Formula; Symmetry; Functional; Result; experimental value
Ca₂CdUO₆; P2₁/c, no. 14; r²SCAN; enthalpy of formation -2.97 eV/atom; -
Pt₄CuBi₄; P6̄m2, no. 187; r2SCAN+rVV10; magnetic moment per atom 0.00 μB/atom; -
Ti3SnB4; P-6m2; r²SCAN; mean atomic volume 11.2 Å³/atom; -
ordered Cs₀.₅Rb₀.₅CuSe; P2₁/m, no. 11; HSE06; computed bandgap 2.52 eV; -
BaHfN₂; P4/nmm, no. 129; PBE; "density 7.86 g/cm^3; energy relative to competing phases -123 meV/atom; cohesive energy E_c 6.03 eV/atom"; -
Na₃Cu₃As₂; R3̄m, no. 166; an independent-particle absorption spectrum (r2SCAN+rVV10, shifted to HSE06's gap); "birefringence value (Δn) at λ = 589 nm 1.428; optical constant n at 589 nm 4.48; computed blueshift of the optical absorption onset from the electronic band gap 0.29 eV"; -
Ba₂C₆As; R3̄m, no. 166; r2SCAN+rVV10; "density 4.58 g/cm^3; energy relative to competing phases -5 meV/atom; cohesive energy E_c 6.42 eV/atom; electronic density of states at the Fermi level N(E_F) 0.18 per eV per atom"; -
thorite (ThSiO₄); -; r²SCAN; low-frequency dielectric constant 12.5; -
KLiO; Cmce, no. 64; the Bethe-Salpeter equation (on r2SCAN's bands); "total oscillator strength of the lowest bright exciton 0.57 per nm³; singlet–triplet exchange splitting of the lowest exciton 74.2 meV; oscillator strength of the first bright exciton along its strongest polarization direction 1.7 per nm³; BSE binding energy of the lowest singlet exciton 0.744 eV; energy of the first bright exciton relative to the lowest singlet exciton 0.000 meV; energy difference ΔE between the first non-dark singlet state and the lowest singlet state 0.000 meV"; -
Mn₃As₂; P3̄m1, no. 164; r2SCAN+rVV10; enthalpy of formation -0.40 eV/atom; -
ZrNbB₄; P6/mmm, no. 191; r²SCAN; "density 6.47 g/cm^3; energy relative to competing phases -5 meV/atom; cohesive energy E_c 7.06 eV/atom; electronic density of states at the Fermi level N(E_F) 0.23 per eV per atom"; -
KTlCl₄; I4₁/a, no. 88; HSE06; computed minimum vertical gap between the valence and conduction bands 3.51 eV; -
AgS2; Pa-3; PBEsol; magnetic moment per atom 0.00 μB/atom; -
CsSnF3; R3c; the Bethe-Salpeter equation (on r2SCAN's bands); "BSE binding energy of the lowest singlet exciton 0.974 eV; energy of the first bright exciton relative to the lowest singlet exciton 0.000 meV; total oscillator strength of the lowest bright exciton 5.79 per nm³; singlet–triplet exchange splitting of the lowest exciton 988.7 meV"; -
LaB₅C; P4mm, no. 99; r²SCAN; mean atomic volume 9.8 Å³/atom; -
AlIBr2; Cm; rev-vdW-DF2; "density 4.29 g/cm^3; energy relative to competing phases 23 meV/atom"; -
Cs₂NaBi; P6₃/mmc, no. 194; HSE06; computed bandgap 0.61 eV; -
HgSO₄; Pmn2₁, no. 31; r2SCAN+D4; enthalpy of formation -1.18 eV/atom; formation enthalpy -704.2 kJ/mol (orthorhombic, 298 K)
PdSbPo; P2₁3, no. 198; r2SCAN with spin-orbit coupling; average spin splitting at the Fermi level (r2SCAN) 98 meV; -
Sr₃UO₆; P2₁/c, no. 14; HSE06; computed bandgap 4.13 eV; -
BiSn₂Te₂; R3m, no. 160; r²SCAN; "density 7.32 g/cm^3; energy relative to competing phases 146 meV/atom; cohesive energy E_c 2.73 eV/atom; electronic density of states at the Fermi level N(E_F) 0.51 per eV per atom"; -
TlLaSe2; P63/mmc; r2SCAN+rVV10; "effective hole mass m_h* along the direction of largest mass 0.49 m0; energy separation to the next band at the valence band maximum 0.51 eV; closest approach in energy of the next band to the lowest conduction band in the vicinity of the CBM 0.00 eV; closest approach in energy of the top valence band to the next lower band around the VBM 0.15 eV; splitting between the spin-up and spin-down conduction band minima 0.00 eV; abs(E_v↑ − E_v↓) 0.00 eV"; -
ThB2; P6/mmm; phonons alone in r2SCAN, at 300 K; electronic mean free path ℓ at room temperature 13.3 nm; -
MgRh₂Al; Fm3̄m, no. 225; PBEsol; "ρ_el-ph (T = 300 K, lowest-resistivity direction) 2.90 μΩ-cm; ρ_max/ρ_min over crystal directions 1.00; ρ_ph(77 K) from Ziman's resistivity formula 0.38 μΩ-cm; relative temperature coefficient of the electron-phonon resistivity, d(ln ρ)/dT, at room temperature 0.379 % per K; Drude relaxation time at room temperature 44.7 fs; Drude plasma frequency ω_p from PBEsol 6.14 eV"; -